Simulation summary

r2SCAN with HSE06 band edges gives Al(Si) in SiC [P3m1] (site 1b at 1/3 2/3 0.2, in the growth that favours it most) (remark: further charges may be stable) a formation energy with the Fermi level at midgap of 0.78 eV. r2SCAN gives a (0001)-oriented surface of Zr₅Sn₃S [P6₃/mcm] (terminated by a half-occupied layer of Zr₂S over Zr₃Sn₃) an average surface stress (f_xx + f_yy)/2 (positive in tension) of 1.0 N/m. r2SCAN+rVV10 predicts that a (010)-oriented surface of C₂₈H₂₂CuN₈O₆ [P1̄] (terminated by H over O (out of CHO), H, a half-occupied layer of H, H, 2 N, C, CH (out of CHO) and O, from the bulk band edges) has a valence band maximum below the vacuum level of 5.62 eV. r2SCAN predicts that a (001)-oriented surface of Pt₄B₃ [C2/c] (terminated by B over Pt and, on the other side, terminated by Pt over B) has a mean surface energy γ of 1.55 J m-2 and a mean tensile surface stress averaged over in-plane directions of 0.5 N/m. r2SCAN predicts that a (011̄5)-oriented surface of Nb₂Ru₃Ge₂ [R3m] (terminated by Ge over Ru and Nb, from the bulk band edges) has an electron affinity (EA) of 4.29 eV. r2SCAN gives a (100)-oriented surface of Nd₂CdGe₂ [P4/mbm] (terminated by a half-occupied layer of Cd over Ge) a change in distance of the outermost Cd atoms from the slab midplane on relaxation of -0.16 Å. r2SCAN+rVV10 gives a (110)-oriented surface of Ba₂TiAs₃ [Cmcm] (terminated by Ba over As) a work function Φ of 1.92 eV. r2SCAN+rVV10 gives the (20-3) surface of BiSe2 [C2/m] (ending in Se over Se and Se, from the bulk band edges) a valence band maximum below the vacuum level of 5.85 eV. r2SCAN gives a (110)-oriented surface of Yb₂MgS₄ thiospinel (terminated by a half-occupied layer of YbS₂ over YbMgS₂) an average surface stress (f_xx + f_yy)/2 (positive in tension) of 0.2 N/m. r2SCAN+rVV10 with HSE06 band edges predicts that V(Cd) in ordered CdSnSb₀.₅P₁.₅ [C2] (remark: further charges may be stable) has a ZPL energy for electron capture by the -1 charge state of 0.50 eV, a lattice relaxation energy for electron capture by the -1 charge state of 0.15 eV, a mean energy of the phonons coupled to electron capture by a center of charge -1 of 21 meV, a HR factor S, lower limit (e⁻ capture, charge state -1) of 7.1, a classical barrier for nonradiative electron capture in the -1 charge state of 0.22 eV and a PL peak position for radiative electron capture by the -1 charge state of 0.36 eV. r2SCAN with HSE06 band edges predicts that Sb vacancy in La3SbO3 [C2/m] has a ZPL energy for electron capture by the +2 charge state of 0.87 eV, a lattice relaxation energy for electron capture by the +2 charge state of 0.25 eV, a mean energy of the phonons coupled to electron capture by a center of charge +2 of 35 meV, a HR factor S, lower limit (e⁻ capture, charge state +2) of 7.0, a classical barrier for nonradiative electron capture in the +2 charge state of 0.38 eV and a PL peak position for radiative electron capture by the +2 charge state of 0.62 eV. r2SCAN with HSE06 band edges gives Al(Ca) in anorthite (CaAl₂Si₂O₈) [P1̄] (site 2i at 0.19 0.08 0.08) a number of unpaired electrons in the +1 charge state of 0.00, a number of unpaired electrons in the 0 charge state of 1 and a number of unpaired electrons in the -1 charge state of 0.00. r2SCAN predicts that a (001)-oriented surface of Nb₇P₄ [C2/m] (terminated by Nb over NbP and, on the other side, terminated by Nb over Nb and P) has a mean surface energy γ of 2.21 J m-2 and a mean tensile surface stress averaged over in-plane directions of 0.1 N/m. r2SCAN gives the (0001) surface of Ba6PdAg [P-31c] (ending in half a plane of Ag over 3 Ba) a change in distance of the outermost Ag atoms from the slab midplane on relaxation of 0.02 Å. r2SCAN predicts that the Al_B + B_Al antisite pair in BaAl(BO₃)F₂ [P6̄2c] (charge: 0) has a total energy change on exchanging the positions of two nearby atoms of 2.34 eV. r2SCAN predicts that a (010)-oriented surface of Fe₃Al₂Si₄ [Cmcm] (terminated by Si over 2 Al) has an average surface stress (f_xx + f_yy)/2 (positive in tension) of 2.0 N/m. r2SCAN predicts that the (100) surface of RbBF4 [Pnma] (ending in F (out of 3 F) over B, 2 F (out of 3 F) and F) has an occupied surface-state level above the bulk VBM of 0.60 eV and an average surface stress (f_xx + f_yy)/2 (positive in tension) of 0.1 N/m. HSE06 predicts that Sm on Sr's site in Sr7GeN6 [Pbcn] (site 8d at 0.2 0.39 0.12) (remark: 4f levels left out) has a donor level (0/+1) above E_v of 2.14 eV and a donor level (0/+1) below E_c of 0.01 eV. r2SCAN with HSE06 band edges gives V(Cu) in Cu₂InBSe₄ [I4̄] (site 2c at 0 0.5 0.25, in the growth that favours it most) a formation energy with the Fermi level at midgap of -0.41 eV. r2SCAN gives a (001)-oriented surface of YMg₅Rh₆ [Cmmm] (terminated by a half-occupied layer of YMg₂ over 3 Rh) a γ_surf of 1.97 J m-2. HSE06 gives the (F(O)–Mg(Si)) defect complex in low quartz (SiO₂) (remark: the host may rearrange around F_O–Mg_Si(+2); the host may rearrange around Mg_Si(+1); a lower state of Mg_Si(+1) may be missing) an E_bind (F(O)• + Mg(Si)• ⇌ (F(O)–Mg(Si))••, positive = bound) of 1.47 eV. HSE06 gives a (101̄)-oriented surface of Ca₂MgMoO₆ [P2₁/c] (terminated by O over O, from the bulk band edges) an electron affinity (EA) of 3.92 eV. r2SCAN with HSE06 band edges gives Er(Ga) in α-quartz-type GaAsO₄ [P3₁21] a ZPL energy for electron capture by the +1 charge state of 4.13 eV, a lattice relaxation energy for electron capture by the +1 charge state of 1.94 eV, a mean energy of the phonons coupled to electron capture by a center of charge +1 of 48 meV, a classical barrier for nonradiative electron capture in the +1 charge state of 0.61 eV, a PL peak position for radiative electron capture by the +1 charge state of 2.18 eV and an emission linewidth at 300 K for electron capture by the +1 charge state of 0.84 eV. r2SCAN with HSE06 band edges predicts that Hᵢ in ordered Ga₀.₇₅Al₀.₂₅P [I4̄2m] (in the growth that favours it most) has a formation energy with the Fermi level at midgap of 2.16 eV. r2SCAN with HSE06 band edges gives Mnᵢ in polar orthorhombic HfO₂ [Pca2₁] (remark: further charges may be stable) a donor level (0/+1) above E_v of 4.28 eV, a donor level (0/+1) below E_c of 1.80 eV, an acceptor level (−1/0) above E_v of 4.42 eV, an acceptor level (−1/0) below E_c of 1.67 eV, a double acceptor level (−2/−1) above E_v of 5.31 eV and a double acceptor level (−2/−1) below E_c of 0.77 eV. r2SCAN predicts that a (110)-oriented surface of antifluorite Li₂Se (terminated by a half-occupied layer of Li₂Se over Li₂Se) has an average surface stress (f_xx + f_yy)/2 (positive in tension) of 0.1 N/m. DD-RSH-CAM gives Al(Zn) in HgZn₂Se₃ [Cc] (site 4a at 0.0 0.42 0.0) a donor level (0/+1) above E_v of 1.88 eV and a donor level (0/+1) below E_c of 0.00 eV. r2SCAN+rVV10 gives the (100) surface of HgIn2Te2 [P21/m] (ending in Te over In, Te and HgIn) a work function Φ of 4.43 eV. r2SCAN gives Cu at infinite dilution in base-centered orthorhombic (BCO) TiNi (remark: it replaces Ni) a solution energy at the solubility limit of 0.25 eV and a relaxation volume ΔV_rel of 2.1 Å³ per solute atom. r2SCAN with HSE06 band edges predicts that Siᵢ in TiSi₂O₆ [C2/c] has a number of unpaired electrons in the +4 charge state of 0.00, a number of unpaired electrons in the +2 charge state of 0.00 and a number of unpaired electrons in the +1 charge state of 1. r2SCAN gives a (011̄2)-oriented surface of V₃C₂ [R3̄c] (terminated by V over C) a work function Φ of 3.81 eV. r2SCAN+rVV10 predicts that a (101)-oriented surface of Sr₈Bi₄OF₂ [I4/mmm] (terminated by a half-occupied layer of SrO over Sr, from the bulk band edges) has a valence band maximum below the vacuum level of 2.77 eV.